Cs2InBr4Cl (I4mm, No. 107); PBE0; enthalpy of mixing ΔH_mix from the I4mm end members Cs2InCl5 and Cs2InBr5 0.495 meV atom⁻¹
Cs2InBr3Cl2 (Cm, No. 8); PBE0; enthalpy of mixing ΔH_mix from the I4mm end members Cs2InCl5 and Cs2InBr5 1.350 meV atom⁻¹